Formula	Symmetry	System	Theory	Remark	Result
PdCoOS	R3m	+2% biaxial strain in the (11-20) plane	DFT (PBE)	doubtful	density of states within about 0.2 eV of the Fermi energy 0.428 states/eV per atom
Zr3CN2	P-3m1	+0.75% biaxial strain in the (11-20) plane	rev-vdW-DF2	-	density of states within about 0.2 eV of the Fermi energy 0.315 states/eV per atom
hexagonal Ru2Co3Al5	P-6m2, hexagonal	-	DFT (PBE)	-	density of states within about 0.2 eV of the Fermi energy 0.843 states/eV per atom; spin polarization near the Fermi level -13.04 %; maximum spin magnetic moment on a single atom 1.014 μB
orthorhombic ordered Ta0.5Nb0.5WCN	Pmm2, orthorhombic	+4.5% equibiaxial strain in (001)	DFT (PBEsol)	-	density of states within about 0.2 eV of the Fermi energy 0.090 states/eV per atom; E_strain 101.5 meV per atom; average in-plane normal stress (+ tensile, − compressive) 32.21 GPa
cubic antimony (Sb)	Pm-3m, cubic	-	DFT (LDA)	-	density of states within about 0.2 eV of the Fermi energy 0.491 states/eV per atom; avg. Fermi velocity v_F 15.79 10⁵ m/s
rhombohedral Nb2CO	R-3m, rhombohedral	+1% uniaxial deformation along [1-100]	DFT (PBEsol)	-	density of states within about 0.2 eV of the Fermi energy 0.300 states/eV per atom; avg. Fermi velocity v_F 7.216 10⁵ m/s; E_strain 1.024 meV per atom; uniaxial stress (tension positive) 2.899 GPa
rhombohedral CoNiSi4	R-3m, rhombohedral	-	DFT (LDA)	-	density of states within about 0.2 eV of the Fermi energy 0.180 states/eV per atom
beta-nickel monoaluminide	-	+1% uniaxial deformation along [111]	DFT (r2SCAN)	-	density of states within about 0.2 eV of the Fermi energy 0.394 states/eV per atom; avg. Fermi velocity v_F 7.473 10⁵ m/s